{"formula": "reaction Rh(cod)(Cp)* → Rh(Cp)* + cod* on Rh(211) precovered with 11.2 H per nm²", "case": "1.78 nm² cell, cod: 1,5-cyclooctadiene", "xc": "harmonic transition-state theory on rev-vdW-DF2", "remark": "this method missed its lab check on clean surfaces' barriers; an adsorbate's ring lies on the surface, and has nearly left its metal; DFT didn't follow the whole path; may be too fast, as any rise to the separated fragments isn't counted", "log10 of the forward rate constant in s⁻¹ at 200 °C": -4.5, "log10 of the forward rate constant in s⁻¹ at 300 °C": -1.4, "log10 of the forward rate constant in s⁻¹ at 400 °C": 0.8}
{"formula": "the reaction CH* → C* + H* on Ir(111) precovered with 9.7 O per nm²", "case": "1.03 nm² cell", "xc": "harmonic transition-state theory on rev-vdW-DF2", "remark": "this method missed its lab check on clean surfaces' barriers; the layer rearranges into a higher form than its reference, and a lower one may exist; the barrier may be too high, as the path starts above the reactants' lowest state; the search may have missed a lower arrangement of the layer", "log10 of the forward rate constant in s⁻¹ at 200 °C": -3.1, "log10 of the forward rate constant in s⁻¹ at 300 °C": -0.2, "log10 of the forward rate constant in s⁻¹ at 400 °C": 1.9, "log10 of the reverse rate coefficient in s⁻¹ per surface site at 300 °C, for unit coverages of the reacting species": 12.3}
{"formula": "Si2H6* dissociation to SiH3SiH2* and H* on C6H6-precovered (1.7 nm⁻²), Si-terminated C54-TiSi2(111)", "case": "1.82 nm² cell", "xc": "harmonic transition-state theory on rev-vdW-DF2", "remark": "this method missed its lab check on clean surfaces' barriers; an adsorbed state may be short-lived; it may split as it lands", "log10 of the forward rate constant in s⁻¹ at 200 °C": 11.2, "log10 of the forward rate constant in s⁻¹ at 300 °C": 11.5, "log10 of the forward rate constant in s⁻¹ at 400 °C": 11.6}
{"formula": "Langmuir–Hinshelwood step HI* + O* → OH* + I* on Si/Ti-terminated Ti5Si3(0001)", "xc": "harmonic transition-state theory on r²SCAN+rVV10//rev-vdW-DF2", "remark": "the same calculation in rev-vdW-DF2 missed its lab check on barriers; run without spin, with rev-vdW-DF2's change with spin added; the program warned about an electronic state; an adsorbed atom has sunk below the surface; the barrier may be far too high, as the path may not begin at the reactant's lowest pose", "log10 of the forward rate constant in s⁻¹ at 200 °C, per site at unit coverages": 5.8, "log10 of the forward rate constant in s⁻¹ at 300 °C, per site at unit coverages": 7.1, "log10 of the forward rate constant in s⁻¹ at 400 °C, per site at unit coverages": 8.0}
{"formula": "Al(CH3CH(CH2)CH3)3Cl(a) → Al(CH3CH(CH2)CH3)2Cl(a) + CH3CH(CH2)CH3(a) on Al-terminated D0_23-type ZrAl3(110)", "xc": "harmonic transition-state theory on rev-vdW-DF2", "remark": "this method missed its lab check on barriers; the barrier may be too low, as DFT didn't follow the whole path", "log10 of the forward rate constant in s⁻¹ at 200 °C": 9.5, "log10 of the forward rate constant in s⁻¹ at 300 °C": 10.3, "log10 of the forward rate constant in s⁻¹ at 400 °C": 10.8, "log10 of the reverse rate coefficient in s⁻¹ per surface site at 300 °C, for unit coverages of the reacting species": 4.9}
{"formula": "the reaction MoHCp(CO)3* + H* → MoH(CO)3* + CpH* on Mo(110) precovered with 11.4 H per nm²", "case": "1.75 nm² cell", "xc": "harmonic transition-state theory on rev-vdW-DF2", "remark": "this method missed its lab check on clean surfaces' barriers; it may split as it lands; the barrier may be far too high, as the path may not begin at the reactant's lowest pose; the path's real top is probably higher; only an estimate, as no saddle converged; may be too fast, as any rise to the separated fragments isn't counted", "log10 of the forward rate constant in s⁻¹ at 200 °C, per site at unit coverages": -30.6, "log10 of the forward rate constant in s⁻¹ at 300 °C, per site at unit coverages": -22.7, "log10 of the forward rate constant in s⁻¹ at 400 °C, per site at unit coverages": -17.2}
{"formula": "CH3CH2CHC* dissociation to CH3CHCHC* + H* on the RuAl(110) surface exposing both Al and Ru", "xc": "harmonic transition-state theory on optB88-vdW//rev-vdW-DF2", "remark": "the same calculation in rev-vdW-DF2 missed its lab check on barriers", "log10 of the forward rate constant in s⁻¹ at 200 °C": 6.2, "log10 of the forward rate constant in s⁻¹ at 300 °C": 7.2, "log10 of the forward rate constant in s⁻¹ at 400 °C": 8.0, "log10 of the reverse rate coefficient in s⁻¹ per surface site at 300 °C, for unit coverages of the reacting species": 4.6}
{"formula": "CH3CH2I* → C2H5* + I* on Ru(0001) precovered with 0.6 cymene nm⁻²", "case": "1.59 nm² cell, cymene: p-cymene", "xc": "harmonic transition-state theory on rev-vdW-DF2", "remark": "this method missed its lab check on clean surfaces' barriers", "log10 of the forward rate constant in s⁻¹ at 200 °C": 9.1, "log10 of the forward rate constant in s⁻¹ at 300 °C": 9.7, "log10 of the forward rate constant in s⁻¹ at 400 °C": 10.2, "log10 of the reverse rate coefficient in s⁻¹ per surface site at 300 °C, for unit coverages of the reacting species": -3.5}
{"formula": "fragmentation of adsorbed CH2CCH into CH2 and CHC adspecies on Al-terminated NiAl(100)", "xc": "harmonic transition-state theory on optB88-vdW//rev-vdW-DF2", "remark": "the same calculation in rev-vdW-DF2 missed its lab check on barriers", "log10 of the forward rate constant in s⁻¹ at 200 °C": -5.8, "log10 of the forward rate constant in s⁻¹ at 300 °C": -2.5, "log10 of the forward rate constant in s⁻¹ at 400 °C": -0.1, "log10 of the reverse rate coefficient in s⁻¹ per surface site at 300 °C, for unit coverages of the reacting species": -1.6}
{"formula": "reaction Hf(MeCp)2(CH3)* → Hf(MeCp)2* + CH3* on Hf/N-terminated HfN(100)", "xc": "harmonic transition-state theory on RPBE//rev-vdW-DF2", "log10 of the forward rate constant in s⁻¹ at 200 °C": 8.0, "log10 of the forward rate constant in s⁻¹ at 300 °C": 9.0, "log10 of the forward rate constant in s⁻¹ at 400 °C": 9.6, "log10 of the reverse rate coefficient in s⁻¹ per surface site at 300 °C, for unit coverages of the reacting species": 1.6}